Calculated properties

r2SCAN+rVV10 gives an O vacancy near the interface of amorphous SiO2 on β-Ga2O3(-201) (5.1 Å into the amorphous SiO2 from interface 1, total charge 0, reaction: Si-Si + a free H atom → Si• + H-Si, or a bridge of H) (remark: one path at one site in one model; the start is hardly a minimum; not checked against measurements) an energy of the initial state relative to the neutral site alone and an isolated H atom of -0.06 eV.